Simulation summary

H at the bcc Mo Σ13 (431)[1̄11] symmetric tilt boundary, 1 solute atom per 1.01 nm² | DFT-r2SCAN (remark: this method missed its lab check) | segregation energy from interstitial solution in bulk molybdenum to the energetically most favourable site (negative if bound) -0.78 eV